Calculated properties

formula & symmetry & case & theory & work function [eV] \\
\hline
Li7Sn2 & Cmmm & (100) surface, ending in 2 Li over Li3Sn & DFT-r2SCAN & 2.64 \\
LiCa$_{2}$Si$_{3}$(100) surface & Pnnm, orthorhombic & outermost layer half a plane of Li, subsurface Ca & DFT-r2SCAN & 3.25 \\
Mn$_{7}$ZnN$_{2}$(101) surface & P4/mmm, tetragonal & outermost layer MnN (out of Mn$_{2}$N), subsurface MnZn, Mn$_{2}$N and 2 Mn & DFT-r2SCAN & 3.91 \\
Ta$_{2}$GaC(0001) surface & R3m, rhombohedral & outermost layer Ta, subsurface C & DFT-r2SCAN & 5.08 \\
Zr$_{6}$SiSb$_{2}$(11-20) surface & P-62m, hexagonal & outermost layer Zr, subsurface 2 Zr & DFT-r2SCAN & 3.63 \\
Sr$_{2}$Zn$_{4}$InGe$_{3}$(001) surface & P-4m2, tetragonal & outermost layer Sr, subsurface Ge & DFT-r2SCAN & 2.09 \\
AgTe$_{2}$Se(001) surface & I4mm, tetragonal & outermost layer TeSe, subsurface AgTe & r2SCAN+rVV10 & 4.84 \\
Ti$_{2}$In$_{2}$N(0001) surface & R-3m, rhombohedral & outermost layer In, subsurface Ti & DFT-r2SCAN & 3.97 \\